First-principles data

At the r2SCAN molecular dynamics level, one impact of a neutral 50 eV Ar atom on clean Si(100)-p(2×2) (buckled dimers) + 13.5 F/nm² (incident along the normal, on a line that passes 1.99 Å from F 0.9 Å above the top and 1.23 Å from F 0.2 Å below the top, slab at 0 K) (remark: not checked against measurements; one trajectory, not a mean) shows a kinetic energy of the SiF2 ejected from the front of 0.81 eV, an exit angle of the SiF2 ejected from the front (from the normal) of 2 degrees and a rotational and vibrational kinetic energy of the SiF2 ejected from the front (as it comes clear) of 0.50 eV.